First-principles data

## amorphous SiO₂ surface at a coverage of 4.1 OH per nm², C atom (in a molecule with no bond to the surface; bonded to 3 H and Si; one of 3 alike) of intact adsorbed SiMe3(OMe), surface concentration Γ = 0.69 nm⁻²
PBEsol ΔSCF on r²SCAN+rVV10 geometries results
remark: its lab check passed, but had no case like this; one small patch, and a learned potential made the glass; the surface is metastable, as it has a lower form
C 1s core-electron binding energy (CEBE) from the adsorbate-free substrate's vacuum level on a scale anchored to one measured line: 289.43 eV